Calculated properties

Calculations on KRbNa2ZrS3Se [Cm] with MACE-MPA-0 (machine-learned potential) (remark: doubtful: the cells may differ in a second way, such as a distortion that only some of them made, so their differences needn't come from the stated change) yield a cell volume per atom of 35.9 Å3/atom.

Calculations on PbSnSSe [Cm, monoclinic] with MACE-MPA-0 (machine-learned potential) yield a formation energy per atom of -0.47 eV per atom.

With DFT-PBEsol, we obtain for Zn<sub>2</sub>InGa<sub>3</sub>O<sub>8</sub> [R-3m, rhombohedral] a bulk modulus B<sub>0</sub> of 173 GPa.

With DFT (LDA), we obtain for Ti<sub>4</sub>Si<sub>3</sub>GeSe<sub>4</sub> [I-42m, tetragonal] a cell volume per atom of 15.6 Å3/atom.

With GFN1-xTB (tight binding), we obtain for SnSi5C6 [P3m1] (-2.4% biaxial strain in the (0001) plane) a cell volume per atom of 11.1 Å3/atom.

Calculations on MgHgZn<sub>2</sub>S<sub>4</sub> [P3m1, trigonal] with DFT (r2SCAN) yield a formation energy per atom of -0.94 eV per atom.

Calculations on MgCaTe<sub>2</sub> [P4/mmm, tetragonal] with DFT (LDA) yield a cell volume per atom of 28.2 Å3/atom.

Calculations on Ge<sub>4</sub>S<sub>2</sub>Se<sub>5</sub>Te [P3m1, trigonal] with optB88-vdW yield a cell volume per atom of 24.1 Å3/atom.